crystal & space group & case & functional & remark & substitution energy [eV] \\
\hline
SrPdCuAsSb & Cmme & Ge substituting for As, 1 in 6 & DFT-PBEsol & doubtful & 0.22 \\
Al₃NPAs & P1 & Sb on the P site (SbP) (site 2 of 2), 1 out of 8 & DFT-r2SCAN & - & 2.19 \\
NaInGe & F4̄3m & Mg on the Na site (MgNa), 1 out of 8 & DFT-PBEsol & doubtful & 0.17 \\
PtAuCuIn & I4̄m2 & Fe on the Pt site (FePt), 1 out of 8 & DFT-PBEsol & - & 1.42 \\